{"formula": "alpha-quartz SiO2", "case": "O self-interstitial complexed with Zr substituting for Si, net spin 0 μB at charge 0 and 1 μB at charge -1", "xc": "HISS", "remark": "a lower electronic state was found; the carrier changes its orbital on the way; one vibration describes it poorly; such barriers missed their lab check, and real ones can be far lower", "Marcus barrier for electron capture in charge state 0 [eV]": 0.00, "classical h⁺ capture barrier (CCD curve crossing, q_initial = -1) [eV]": 0.30, "hole capture barrier from Marcus theory (initial charge state -1) [eV]": 0.00}
{"formula": "zinc blende Si0.5Ge0.5", "case": "Au substituting for Si, an ordered alloy, net spin 2 μB at charge +1 and 1 μB at charge 0", "xc": "r²SCAN", "remark": "the spin is unsure; a lower electronic state was found; other motions may carry the capture; such barriers missed their lab check, and real ones can be far lower", "Marcus barrier for electron capture in charge state +1 [eV]": 1.91}
{"formula": "monoclinic HfO2", "sg": "P2_1/c", "case": "Fe interstitial, net spin 2 μB at charge 0 and 1 μB at charge -1", "xc": "r²SCAN", "remark": "the host also self-traps holes; from an extrapolated curve; such barriers missed their lab check, and real ones can be far lower", "hole capture barrier from Marcus theory (initial charge state -1) [eV]": 2.37}
{"formula": "diamond-cubic Ge", "sg": "Fd-3m", "case": "H interstitial complexed with Si on a lattice site, net spin 0 μB at charge +1 and 1 μB at charge 0", "xc": "HISS", "remark": "one charge is never the lowest (negative U); such barriers missed their lab check, and real ones can be far lower", "Marcus barrier for electron capture in charge state +1 [eV]": 0.05, "hole capture barrier from Marcus theory (initial charge state 0) [eV]": 2.07}
{"formula": "theta-Al2O3", "sg": "C2/m", "case": "missing Al atom, on the Al site with 4 O neighbours at a mean 1.77 Å, net spin 3 μB at charge +2 and 2 μB at charge +1", "xc": "HISS", "remark": "the same atoms are lower as another defect; the spin is unsure; from an extrapolated curve; such barriers missed their lab check, and real ones can be far lower", "hole capture barrier from Marcus theory (initial charge state +1) [eV]": 0.19}
{"formula": "hexagonal La2O3", "sg": "P-3m1", "case": "N on O's site, net spin 1 μB at charge +6 and 0 μB at charge +5, in a metastable form at charge +5", "xc": "r²SCAN", "remark": "it has rearranged away from the named sites; one charge is never the lowest (negative U); an unsure charge correction; one charge would lose its carrier to a band; one vibration describes it poorly; the host also self-traps holes; from an extrapolated curve; such barriers missed their lab check, and real ones can be far lower", "hole capture barrier from Marcus theory (initial charge state +5) [eV]": 0.90}
{"formula": "beta-Ga2O3", "sg": "C2/m", "case": "P on O's site, on the O site with 3 Ga neighbours at a mean 1.91 Å, net spin 0 μB at charge +3 and 1 μB at charge +2, in a metastable form at charge +3", "xc": "HISS", "remark": "it has rearranged away from the named sites; one charge is never the lowest (negative U); other motions may carry the capture; one vibration describes it poorly; the host also self-traps holes; from an extrapolated curve; such barriers missed their lab check, and real ones can be far lower", "hole capture barrier from Marcus theory (initial charge state +2) [eV]": 0.10}
{"formula": "2H-AlN", "case": "Mo substituting for Al, net spin 1 μB at charge +2 and 2 μB at charge +1", "xc": "HSE06", "remark": "such barriers missed their lab check, and real ones can be far lower", "hole capture barrier from Marcus theory (initial charge state +1) [eV]": 0.24}